Computed values

Ti_Al at the Σ11 (113)[1-10] STGB in L1₂ Al3Sc (0.9 solute atoms per nm²) was studied in DFT (PBEsol) (remark: the functionals differ on the solute's moment), where its magnetic moment of the Ti solute equals 0.78 μB.